r2SCAN+rVV10 run on a free-standing (010) film of 6 cation layers cut from antipolar orthorhombic (Pbca) Hf0.5Zr0.5O2, indexed on a 10.0 × 5.2 × 5.1 Å cell, Hf and Zr in alternate planes, at -3% biaxial strain, bare (remark: not checked against measurements) finished: in-plane stress along the cell's 4.91 Å edge (of the equally strained bulk crystal, positive if tensile) = -12.32 GPa, in-plane stress perpendicular to the cell's 4.91 Å edge (of the equally strained bulk crystal, positive if tensile) = -11.36 GPa, in-plane shear stress magnitude along the cell's 4.91 Å edge (of the equally strained bulk crystal) = 0.01 GPa, surface stress along the cell's 4.91 Å edge (positive if tensile) = 1.76 N/m, surface stress perpendicular to the cell's 4.91 Å edge (positive if tensile) = 0.87 N/m, magnitude of the shear surface stress along the cell's 4.91 Å edge = 1.67 N/m
r2SCAN+rVV10 run on free-standing (101) slab of polar orthorhombic (Pca21) ZrO2 with 8 cation layers, polar c direction, ε∥ = -3% (biaxial), both faces bare, their signs taken from the polarization as cut (remark: not checked against measurements) finished: in-plane stress along the cell's 4.91 Å edge (of the equally strained bulk crystal, positive if tensile) = -12.82 GPa, in-plane stress perpendicular to the cell's 4.91 Å edge (of the equally strained bulk crystal, positive if tensile) = -12.34 GPa, in-plane shear stress magnitude along the cell's 4.91 Å edge (of the equally strained bulk crystal) = 0.06 GPa